Simulation summary

Compound; Space group; Theory; Remark; ΔH_f [eV/atom]
Cs₂AuTlI₆; P4/mmm, #123; PET-OMat-S (machine-learned potential); -; -0.89
filled skutterudite CeFe4P12; Im-3; DFT-r2SCAN; doubtful: it includes the strain energy of another functional's geometry; -0.59